According to WC, PdAu<sub>4</sub>Sn (C2/m) has a density of states within about 0.2 eV of the Fermi energy of 0.352 states/eV per atom. According to r²SCAN, Mg<sub>2</sub>NBr (R-3m) (remark: doubtful) has a direction-averaged hole mass m<sub>h</sub> (harmonic mean) of 0.631 m0. According to GFN1-xTB (tight binding), InAl<sub>2</sub>As<sub>3</sub> (Imm2) (-3.6% biaxial strain parallel to (001)) (remark: without LO-TO splitting) has an ω<sub>max</sub>(Γ) of 398 cm^-1. According to HSE06, Zn<sub>6</sub>TiO<sub>8</sub> (Fm-3m) (+1.5% strain along [111], no Poisson relaxation) has a theoretical direct band gap of 3.206 eV. According to r2SCAN+D3(BJ), MgAl<sub>2</sub>Se<sub>4</sub> (I-42m) has a ΔE<sub>f</sub> of -1.1 eV atom⁻¹. According to GFN1-xTB (tight binding), Ga<sub>2</sub>Al<sub>2</sub>As<sub>3</sub>Bi (Cmm2) has an atomic volume of 26 A^3/atom. At the PBEsol level, AgCuZn2 (I4/mmm) shows an intrinsic resistivity at 300 K of 4 μΩ cm. At the r²SCAN level, CuAu5As2 (I4/mmm) shows a volumetric mass density of 8.823 g/cm3, a mean nearest-neighbour (NN) spacing of 2.381 Å, an a of 6.915 Å, a lattice parameter c of 9.433 Å, an average distance between Cu and its 2 nearest neighbours of 2.273 Å and an average distance between Au and its 2 nearest neighbours of 2.446 Å. At the WC level, Y3Ni2O6 (I4/mmm) shows a density of states within about 0.4 eV of the Fermi energy of 0.285 states/eV per atom. At the N12 level, ordered BaTe<sub>0.25</sub>Se<sub>0.75</sub> (R-3m) shows a direction-averaged hole mass m<sub>h</sub> (harmonic mean) of 0.623 m0. At the GFN1-xTB (tight binding) level, Ga4PAs2Sb (R3m) shows an atomic volume of 25 A^3/atom. According to PBEsol, LiHfIrSn (F-43m) has a theoretical band gap of 1.8 eV.